## CaPtGe (space group P21/c), (001) surface, 3.5 Å film
mBEEF results
remark: doubtful: it includes the strain energy of another functional's geometry
γ$_{surf}$: 1.22 J/m²

## InBiTe$_2$(11$\bar{2}$0) surface (space group #160), 6.6-Å-thick slab
r2SCAN results
γ$_{surf}$: 0.31 J/m²

## NbRu$_3$Ge$_2$(110) surface (space group #123), 6.3-Å-thick slab
r2SCAN+D3(BJ)+SOC results
γ$_{surf}$: 2.02 J/m²

## LaYAgZn(110) surface (space group #216), 12.9-Å-thick slab
LDA results
remark: doubtful: it includes the strain energy of another functional's geometry
γ$_{surf}$: 1.02 J/m²

## AuCu$_3$Al$_2$(001) surface (space group #141), 11.5-Å-thick slab
PBEsol results
γ$_{surf}$: 1.85 J/m²

## NaIO$_3$(100) surface (space group #62), 12.8-Å-thick slab
PBEsol results
γ$_{surf}$: 0.30 J/m²

## Nb$_2$MoZn(110) surface (space group #123), 9.2-Å-thick slab
r2SCAN+SOC results
remark: doubtful: it includes the strain energy of another functional's geometry
γ$_{surf}$: 2.32 J/m²

## Sc$_4$Zn$_3$Al(11$\bar{2}$0) surface (space group #166), 11.7-Å-thick slab
r2SCAN results
γ$_{surf}$: 1.46 J/m²

## Ta$_4$Nb$_5$(100) surface (space group #139), 4.9-Å-thick slab
r2SCAN results
γ$_{surf}$: 2.53 J/m²

## Sn4GeTe5 (space group R-3m), (11-20) surface, 6.6 Å film
LDA results
remark: doubtful: it includes the strain energy of another functional's geometry
γ$_{surf}$: 0.53 J/m²

## PdNi$_2$B(001) surface (space group #63), 13.3-Å-thick slab
PET-OMat-S (machine-learned potential) results
γ$_{surf}$: 1.92 J/m²

## RbScTe2 (space group R-3m), (11-20) surface, 4.3 Å film
HISS results
remark: doubtful: it includes the strain energy of another functional's geometry
γ$_{surf}$: 0.24 J/m²